Ga substituting for Sb (Ga_Sb) (site 2 of 2) in Au3Sb4Sn2 [No. 164] (x_Ga = 6.25%) was studied in DFT-PBEsol, where its unit-cell edge length a equals 4.779 Å, its c-axis length equals 11.47 Å, its average nearest-neighbor distance at the 4-coordinate dopant site equals 2.799 Å and its ΔV/V (per-atom volumes) equals -1.007 %. Within PBE+D3(BJ), P substituting for Se in 1T-HfSe2 [P-3m1] (25% P) is found to have a unit-cell edge length a of 3.671 Å, a c-axis length of 5.862 Å, an average nearest-neighbor distance at the 3-coordinate dopant site of 2.575 Å and a ΔV/V (per-atom volumes) of -6.189 %. ordered Ge0.8Si0.2 [No. 44] was studied in DFT-r2SCAN, where its unit-cell edge length a equals 3.980 Å, its unit-cell parameter b equals 19.87 Å and its c-axis length equals 5.615 Å. Within DFT-PBE, Zn substituting for Al in Mo4Al2CN [P-3m1] (12.5% Zn) (remark: doubtful: the cells may differ in a second way, such as a distortion that only some of them made, so their differences needn't come from the stated change) is found to have a unit-cell edge length a of 2.965 Å, a c-axis length of 13.81 Å, an average nearest-neighbor distance at the 12-coordinate dopant site of 2.893 Å and a ΔV/V (per-atom volumes) of -0.128 %.